DFT results

Crystal & Space group & System & Theory & Result \\
\hline
ZrSn2O6 & P-31m & - & DFT (PBEsol) & E$_{f}$ -2.27 eV/atom \\
Sc$_{3}$TiPd$_{4}$ & I4/mmm & biaxially strained by +2% in the (001) plane & DFT (r2SCAN) & cell volume per atom 17.7 Å³ per atom \\
HfZr$_{3}$S$_{6}$Se$_{2}$ & R$\bar{3}$m & - & DFT (r2SCAN) & calculated density 4.568 g/cm3; avg. NN distance r$_{NN}$ 2.577 angstrom; unit-cell edge length a 7.513 angstrom; c-axis length 17.90 angstrom; mean distance between the hafnium site and the 6 closest atoms 2.546 angstrom \\
CoNiGe$_{2}$Si$_{2}$ & R3m & - & WC & theoretical band-gap energy 0.00 eV \\